First-principles data

DFT-LDA run on SnWMoSeS5 (Cm) (remark: doubtful: it includes the strain energy of another functional's geometry) finished: energy of mixing from SnWMoS6 and SnWMoSe6 in the Cm structure = -3.139 meV/atom